First-principles data

Calculations on the (-301) twinning boundary in the β polymorph of Ga₂O₃ with r2SCAN yield a minimum Ga-Ga distance of 3.04 Å, a min. Ga–O distance, d_min of 1.80 Å and a minimum O-O distance of 2.42 Å.